Simulation summary

[DD-PBE0 + transition-state theory with r2SCAN prefactors] an O vacancy in amorphous InGaZnO4 (cooled at 3 K/ps), 168-atom sample no. 4 (remark: a learned potential made the glass; not checked against measurements): log₁₀ Dq (cm² s⁻¹), q = +2, at 100 °C = -29.4, log₁₀ Dq (cm² s⁻¹), q = +2, at 200 °C = -23.1, log₁₀ Dq (cm² s⁻¹), q = +2, at 300 °C = -19.0, log₁₀ Dq (cm² s⁻¹), q = +2, at 400 °C = -16.2
[r2SCAN + transition-state theory] O vacancy in amorphous In–Ga–Zn–O with a cation ratio In:Ga:Zn of 3:1:1, model 5 (168 atoms/cell) (remark: a learned potential made the glass; not checked against measurements; corrected for the glass's own relaxation): log₁₀ Dq (cm² s⁻¹), q = +2, at 100 °C = -15.3, log₁₀ Dq (cm² s⁻¹), q = +2, at 200 °C = -12.7, log₁₀ Dq (cm² s⁻¹), q = +2, at 300 °C = -10.9, log₁₀ Dq (cm² s⁻¹), q = +2, at 400 °C = -9.7
[r2SCAN + transition-state theory] a-Ga-Zn-O (Ga:Zn = 2:1) containing an H_i defect, model 8 (168 atoms/cell) (remark: a learned potential made the glass; the activation energy is too high, to judge by measurements): log10 of the effective defect diffusivity in cm²/s at 100 °C, Fermi level at the conduction band minimum, including trapping at charge -1 = -18.0, log10 of the effective defect diffusivity in cm²/s at 200 °C, Fermi level at the conduction band minimum, including trapping at charge -1 = -14.6, log10 of the effective defect diffusivity in cm²/s at 300 °C, Fermi level at the conduction band minimum, including trapping at charge -1 = -12.3, log10 of the effective defect diffusivity in cm²/s at 400 °C, Fermi level at the conduction band minimum, including trapping at charge -1 = -10.7
[HSE06 + transition-state theory with r2SCAN prefactors] O vacancy in amorphous In–Ga–Zn–O with a cation ratio In:Ga:Zn of 1:4:1, average of all samples (remark: a learned potential made the glass; not checked against measurements): log10 of the effective defect diffusivity in cm²/s at 100 °C, Fermi level at the conduction band minimum, including trapping at charge 0 = -25.5, log10 of the effective defect diffusivity in cm²/s at 200 °C, Fermi level at the conduction band minimum, including trapping at charge 0 = -20.3, log10 of the effective defect diffusivity in cm²/s at 300 °C, Fermi level at the conduction band minimum, including trapping at charge 0 = -16.9, log10 of the effective defect diffusivity in cm²/s at 400 °C, Fermi level at the conduction band minimum, including trapping at charge 0 = -14.5
[HSE06 (relaxed in HSE06) + transition-state theory with r2SCAN prefactors] O vacancy in amorphous In–Ga–Zn–O with a cation ratio In:Ga:Zn of 1:1:2, model 6 (162 atoms/cell) (remark: a learned potential made the glass; not checked against measurements): log10 of the effective defect diffusivity in cm²/s at 100 °C, Fermi level at the conduction band minimum, including trapping at charge 0 = -16.2, log10 of the effective defect diffusivity in cm²/s at 200 °C, Fermi level at the conduction band minimum, including trapping at charge 0 = -13.1, log10 of the effective defect diffusivity in cm²/s at 300 °C, Fermi level at the conduction band minimum, including trapping at charge 0 = -11.1, log10 of the effective defect diffusivity in cm²/s at 400 °C, Fermi level at the conduction band minimum, including trapping at charge 0 = -9.7
[HSE06 (relaxed in HSE06) + transition-state theory with r2SCAN prefactors] O vacancy in amorphous In–Ga–Zn–O with a cation ratio In:Ga:Zn of 1:2:1, model 6 (171 atoms/cell) (remark: a learned potential made the glass; not checked against measurements): log10 of the effective defect diffusivity in cm²/s at 100 °C, Fermi level at the conduction band minimum, including trapping at charge 0 = -21.7, log10 of the effective defect diffusivity in cm²/s at 200 °C, Fermi level at the conduction band minimum, including trapping at charge 0 = -17.2, log10 of the effective defect diffusivity in cm²/s at 300 °C, Fermi level at the conduction band minimum, including trapping at charge 0 = -14.3, log10 of the effective defect diffusivity in cm²/s at 400 °C, Fermi level at the conduction band minimum, including trapping at charge 0 = -12.3
[HSE06 (relaxed in HSE06) + transition-state theory with r2SCAN prefactors] interstitial H in amorphous In-Ga oxide (In:Ga = 1:5), mean over samples (remark: a learned potential made the glass; the activation energy is too high, to judge by measurements): log10 of the effective defect diffusivity in cm²/s at 100 °C, Fermi level at the conduction band minimum, including trapping at charge -1 = -19.7, log10 of the effective defect diffusivity in cm²/s at 200 °C, Fermi level at the conduction band minimum, including trapping at charge -1 = -15.8, log10 of the effective defect diffusivity in cm²/s at 300 °C, Fermi level at the conduction band minimum, including trapping at charge -1 = -13.2, log10 of the effective defect diffusivity in cm²/s at 400 °C, Fermi level at the conduction band minimum, including trapping at charge -1 = -11.5
[HSE06 (relaxed in HSE06) + transition-state theory with r2SCAN prefactors] oxygen vacancy in amorphous In–Ga–O (In:Ga = 3:1), model 2 (180 atoms/cell) (remark: a learned potential made the glass; not checked against measurements): log₁₀ Dq (cm² s⁻¹), q = +2, at 100 °C = -23.8, log₁₀ Dq (cm² s⁻¹), q = +2, at 200 °C = -18.9, log₁₀ Dq (cm² s⁻¹), q = +2, at 300 °C = -15.7, log₁₀ Dq (cm² s⁻¹), q = +2, at 400 °C = -13.5
[r2SCAN + transition-state theory] H_i defect in amorphous In-Ga-Zn oxide, cation ratio In:Ga:Zn = 3:1:2, model 4 (168 atoms/cell) (remark: a learned potential made the glass; the activation energy is too high, to judge by measurements): log₁₀ Dq (cm² s⁻¹), q = +1, at 100 °C = -16.4, log₁₀ Dq (cm² s⁻¹), q = +1, at 200 °C = -13.2, log₁₀ Dq (cm² s⁻¹), q = +1, at 300 °C = -11.2, log₁₀ Dq (cm² s⁻¹), q = +1, at 400 °C = -9.8
[r2SCAN + transition-state theory] H_i defect in amorphous In-Ga-Zn oxide, cation ratio In:Ga:Zn = 1:3:2, average of all samples (remark: a learned potential made the glass; the activation energy is too high, to judge by measurements): log10 of the effective defect diffusivity in cm²/s at 100 °C, Fermi level at the conduction band minimum, including trapping at charge -1 = -18.7, log10 of the effective defect diffusivity in cm²/s at 200 °C, Fermi level at the conduction band minimum, including trapping at charge -1 = -15.0, log10 of the effective defect diffusivity in cm²/s at 300 °C, Fermi level at the conduction band minimum, including trapping at charge -1 = -12.6, log10 of the effective defect diffusivity in cm²/s at 400 °C, Fermi level at the conduction band minimum, including trapping at charge -1 = -10.9
[HSE06 + transition-state theory with r2SCAN prefactors] oxygen vacancy in amorphous Ga–Zn–O (Ga:Zn = 1:1), model 3 (162 atoms/cell) (remark: a learned potential made the glass; not checked against measurements): log10 of the effective defect diffusivity in cm²/s at 100 °C, Fermi level at the conduction band minimum, including trapping at charge 0 = -25.5, log10 of the effective defect diffusivity in cm²/s at 200 °C, Fermi level at the conduction band minimum, including trapping at charge 0 = -19.9, log10 of the effective defect diffusivity in cm²/s at 300 °C, Fermi level at the conduction band minimum, including trapping at charge 0 = -16.2, log10 of the effective defect diffusivity in cm²/s at 400 °C, Fermi level at the conduction band minimum, including trapping at charge 0 = -13.7
[HISS + transition-state theory with r2SCAN prefactors] oxygen vacancy in amorphous Ga–Zn–O (Ga:Zn = 1:2), model 6 (156 atoms/cell) (remark: a learned potential made the glass; not checked against measurements): log10 of the effective defect diffusivity in cm²/s at 100 °C, Fermi level at the conduction band minimum, including trapping at charge 0 = -37.4, log10 of the effective defect diffusivity in cm²/s at 200 °C, Fermi level at the conduction band minimum, including trapping at charge 0 = -29.7, log10 of the effective defect diffusivity in cm²/s at 300 °C, Fermi level at the conduction band minimum, including trapping at charge 0 = -24.7, log10 of the effective defect diffusivity in cm²/s at 400 °C, Fermi level at the conduction band minimum, including trapping at charge 0 = -21.2
[HSE06 (relaxed in HSE06) + transition-state theory with r2SCAN prefactors] an O vacancy in amorphous In-Ga-Zn oxide (In:Ga:Zn = 2:1:3), 162-atom sample no. 7 (remark: a learned potential made the glass; not checked against measurements): log10 of the effective defect diffusivity in cm²/s at 100 °C, Fermi level at the conduction band minimum, including trapping at charge 0 = -20.0, log10 of the effective defect diffusivity in cm²/s at 200 °C, Fermi level at the conduction band minimum, including trapping at charge 0 = -16.0, log10 of the effective defect diffusivity in cm²/s at 300 °C, Fermi level at the conduction band minimum, including trapping at charge 0 = -13.4, log10 of the effective defect diffusivity in cm²/s at 400 °C, Fermi level at the conduction band minimum, including trapping at charge 0 = -11.6
[HSE06 + transition-state theory with r2SCAN prefactors] H_i defect in amorphous In-Ga-Zn oxide, cation ratio In:Ga:Zn = 2:1:1, model 3 (171 atoms/cell) (remark: a learned potential made the glass; the activation energy is too high, to judge by measurements): log₁₀ Dq (cm² s⁻¹), q = +1, at 100 °C = -19.7, log₁₀ Dq (cm² s⁻¹), q = +1, at 200 °C = -15.5, log₁₀ Dq (cm² s⁻¹), q = +1, at 300 °C = -12.8, log₁₀ Dq (cm² s⁻¹), q = +1, at 400 °C = -10.9
[HISS + transition-state theory with r2SCAN prefactors] H_i defect in amorphous In-Ga-Zn oxide, cation ratio In:Ga:Zn = 2:3:1, average of all samples (remark: a learned potential made the glass; the activation energy is too high, to judge by measurements): log10 of the effective defect diffusivity in cm²/s at 100 °C, Fermi level at the conduction band minimum, including trapping at charge -1 = -21.2, log10 of the effective defect diffusivity in cm²/s at 200 °C, Fermi level at the conduction band minimum, including trapping at charge -1 = -17.0, log10 of the effective defect diffusivity in cm²/s at 300 °C, Fermi level at the conduction band minimum, including trapping at charge -1 = -14.2, log10 of the effective defect diffusivity in cm²/s at 400 °C, Fermi level at the conduction band minimum, including trapping at charge -1 = -12.3
[HISS + transition-state theory with r2SCAN prefactors] interstitial H in amorphous Ga-Zn oxide (Ga:Zn = 5:1), 174-atom sample no. 4 (remark: a learned potential made the glass; the activation energy is too high, to judge by measurements): log₁₀ Dq (cm² s⁻¹), q = +1, at 100 °C = -23.3, log₁₀ Dq (cm² s⁻¹), q = +1, at 200 °C = -18.5, log₁₀ Dq (cm² s⁻¹), q = +1, at 300 °C = -15.4, log₁₀ Dq (cm² s⁻¹), q = +1, at 400 °C = -13.2